DFT results

C14H14CuN4O6 in P-1 by r2SCAN+rVV10 => number of electrons in occupied 3d states per Cu atom 9.2, copper 3d band centre (filled states only, valence band top at zero) -2.13 eV, number of electrons in occupied 2p states per C atom 2.4, carbon 2p band centre (filled states only, valence band top at zero) -5.81 eV, number of electrons in occupied 2p states per O atom 4.6, oxygen 2p band centre (filled states only, valence band top at zero) -4.51 eV
CsCeO(AsO4) in C2/c by r2SCAN => number of electrons in occupied 4s states per As atom 0.6, arsenic 4s band centre (filled states only, valence band top at zero) -7.82 eV, number of electrons in occupied 4p states per As atom 1.2, arsenic 4p band centre (filled states only, valence band top at zero) -4.17 eV, number of electrons in occupied 2p states per O atom 4.9, oxygen 2p band centre (filled states only, valence band top at zero) -1.76 eV
β-lanthanum pentaborate by r2SCAN => number of electrons in occupied 2p states per O atom 4.9, oxygen 2p band centre (filled states only, valence band top at zero) -3.04 eV
La2InSbO7 in Imma by r2SCAN => number of electrons in occupied 5d states per La atom 1.1, lanthanum 5d band centre (filled states only, valence band top at zero) -2.56 eV, number of electrons in occupied 4f states per La atom 0.2, lanthanum 4f band centre (filled states only, valence band top at zero) -1.68 eV, number of electrons in occupied 5s states per In atom 0.5, indium 5s band centre (filled states only, valence band top at zero) -4.57 eV
BaLa4Te5 in C2/m by r2SCAN+rVV10 => number of electrons in occupied 5p states per Ba atom 6.0, mean energy of the filled barium 5p states measured from the Fermi level -14.51 eV, number of electrons in occupied 5d states per La atom 2.2, number of electrons in occupied 4f states per La atom 0.2, mean energy of the filled lanthanum 4f states measured from the Fermi level -2.09 eV, number of electrons in occupied 5s states per Te atom 1.6
Rb3KTl2F6 in C2/m by r2SCAN => number of electrons in occupied 4p states per Rb atom 5.9, rubidium 4p band centre (filled states only, valence band top at zero) -8.82 eV, number of electrons in occupied 3p states per K atom 6.0, potassium 3p band centre (filled states only, valence band top at zero) -11.34 eV, number of electrons in occupied 6s states per Tl atom 1.8, thallium 6s band centre (filled states only, valence band top at zero) -2.64 eV
ScMo in P4/nmm by r2SCAN => number of electrons in occupied 3d states per Sc atom 1.8, mean energy of the filled scandium 3d states measured from the Fermi level -1.31 eV, number of electrons in occupied 4d states per Mo atom 5.4, mean energy of the filled molybdenum 4d states measured from the Fermi level -2.04 eV
Na2Tl3AgCl6 in C2/m by r2SCAN+rVV10 => number of electrons in occupied 6s states per Tl atom 1.9, thallium 6s band centre (filled states only, valence band top at zero) -3.73 eV, number of electrons in occupied 6p states per Tl atom 0.8, number of electrons in occupied 4d states per Ag atom 9.9, silver 4d band centre (filled states only, valence band top at zero) -1.64 eV, number of electrons in occupied 3p states per Cl atom 5.6
ScMgRh4Al2 in P4/mmm by r2SCAN => number of electrons in occupied 3d states per Sc atom 1.8, mean energy of the filled scandium 3d states measured from the Fermi level -2.81 eV, number of electrons in occupied 4d states per Rh atom 8.5, mean energy of the filled rhodium 4d states measured from the Fermi level -2.58 eV, number of electrons in occupied 3p states per Al atom 2.2, mean energy of the filled aluminum 3p states measured from the Fermi level -3.41 eV
Ni5CuGa2 in Pbam by r2SCAN => number of electrons in occupied 4p states per Ga atom 2.5, mean energy of the filled gallium 4p states measured from the Fermi level -4.30 eV
InSn4S5 in I4/m by r2SCAN => number of electrons in occupied 5s states per In atom 1.4, mean energy of the filled indium 5s states measured from the Fermi level -4.39 eV, number of electrons in occupied 5p states per In atom 1.3, number of electrons in occupied 5s states per Sn atom 1.9, mean energy of the filled tin 5s states measured from the Fermi level -6.21 eV, number of electrons in occupied 5p states per Sn atom 1.6
Tl5PSe4Cl2 in Amm2 by r2SCAN+rVV10 => number of electrons in occupied 3p states per Cl atom 5.4, chlorine 3p band centre (filled states only, valence band top at zero) -2.67 eV
Ba2MgZn4Ge3 in P-4m2 by r2SCAN => number of electrons in occupied 4p states per Ge atom 4.1, mean energy of the filled germanium 4p states measured from the Fermi level -2.49 eV
TiSbS2 in C2/c by r2SCAN => number of electrons in occupied 3d states per Ti atom 2.8, mean energy of the filled titanium 3d states measured from the Fermi level -3.22 eV, number of electrons in occupied 5s states per Sb atom 1.9, mean energy of the filled antimony 5s states measured from the Fermi level -9.05 eV, number of electrons in occupied 5p states per Sb atom 2.8, mean energy of the filled antimony 5p states measured from the Fermi level -3.40 eV
Ba2Pd2Cu in Immm by r2SCAN => number of electrons in occupied 5p states per Ba atom 6.0, mean energy of the filled barium 5p states measured from the Fermi level -14.12 eV, number of electrons in occupied 4d states per Pd atom 9.6, mean energy of the filled palladium 4d states measured from the Fermi level -2.88 eV, number of electrons in occupied 3d states per Cu atom 9.8, mean energy of the filled copper 3d states measured from the Fermi level -2.60 eV
MgNi2Cu in I4/mmm by r2SCAN => number of electrons in occupied 3d states per Ni atom 9.0, mean energy of the filled nickel 3d states measured from the Fermi level -1.36 eV, number of electrons in occupied 3d states per Cu atom 9.8, mean energy of the filled copper 3d states measured from the Fermi level -2.91 eV
Sr2PtSnO6 in P21/c by r2SCAN => number of electrons in occupied 5d states per Pt atom 7.6, platinum 5d band centre (filled states only, valence band top at zero) -3.74 eV, number of electrons in occupied 5s states per Sn atom 0.6, tin 5s band centre (filled states only, valence band top at zero) -7.73 eV, number of electrons in occupied 5p states per Sn atom 0.9, tin 5p band centre (filled states only, valence band top at zero) -5.01 eV
HfCoGa5 in P4/mmm by r2SCAN => number of electrons in occupied 5d states per Hf atom 3.3, mean energy of the filled hafnium 5d states measured from the Fermi level -3.33 eV, number of electrons in occupied 3d states per Co atom 8.0, mean energy of the filled cobalt 3d states measured from the Fermi level -2.06 eV, number of electrons in occupied 4s states per Ga atom 1.0, mean energy of the filled gallium 4s states measured from the Fermi level -7.24 eV
RbTh2(PO4)3 in C2/c by r2SCAN => number of electrons in occupied 4p states per Rb atom 6.0, rubidium 4p band centre (filled states only, valence band top at zero) -7.98 eV, number of electrons in occupied 6d states per Th atom 1.3, thorium 6d band centre (filled states only, valence band top at zero) -3.74 eV, number of electrons in occupied 5f states per Th atom 0.5, thorium 5f band centre (filled states only, valence band top at zero) -2.41 eV
Y4MgAg5 in P4/mmm by r2SCAN => number of electrons in occupied 4d states per Y atom 2.2, mean energy of the filled yttrium 4d states measured from the Fermi level -1.93 eV, number of electrons in occupied 4d states per Ag atom 9.8, mean energy of the filled silver 4d states measured from the Fermi level -5.24 eV
La2RhIrGa in P4/nmm by r2SCAN => number of electrons in occupied 5d states per La atom 2.0, mean energy of the filled lanthanum 5d states measured from the Fermi level -2.40 eV, number of electrons in occupied 4f states per La atom 0.2, mean energy of the filled lanthanum 4f states measured from the Fermi level -1.86 eV, number of electrons in occupied 4d states per Rh atom 8.3, mean energy of the filled rhodium 4d states measured from the Fermi level -2.57 eV
Sc6Zn3Ga in P21/m by r2SCAN => number of electrons in occupied 3d states per Sc atom 2.0, mean energy of the filled scandium 3d states measured from the Fermi level -1.41 eV, number of electrons in occupied 3d states per Zn atom 9.9, mean energy of the filled zinc 3d states measured from the Fermi level -7.23 eV, number of electrons in occupied 4s states per Ga atom 1.3, mean energy of the filled gallium 4s states measured from the Fermi level -6.57 eV
C14H10Br3N5O4 in P-1 by r2SCAN+rVV10 => number of electrons in occupied 2p states per N atom 3.5, nitrogen 2p band centre (filled states only, valence band top at zero) -6.48 eV, number of electrons in occupied 4p states per Br atom 5.0, bromine 4p band centre (filled states only, valence band top at zero) -2.94 eV
Mg2ZnTeO6 in R3 by r2SCAN => number of electrons in occupied 2p states per O atom 5.2, oxygen 2p band centre (filled states only, valence band top at zero) -2.25 eV